compound	space group	system	method	result
zinc-blende GaAs	F-43m	Be on Ga's site next to O on As's site, charge 0, C3v symmetry	r²SCAN	average distance between the defect O and its 3 neighbouring Ga atoms in a supercell of 64 lattice sites sampled at a single k-point 2.016 angstrom; average distance between the defect Be and its 3 neighbouring As atoms in a supercell of 64 lattice sites sampled at a single k-point 2.211 angstrom; total spin magnetic moment 0 μB
zinc-blende GaP	-	(O(P) + O(P)) complex, charge +2, C2v symmetry	PBEsol at r²SCAN's lattice	mean O–Ga distance over 3 neighbors of the other O of the defect pair in a 64-site cell with one k-point 2.015 angstrom; average O–Ga bond length over 3 bonds to one of the defect's two O atoms in a 64-site supercell with one k-point 2.010 angstrom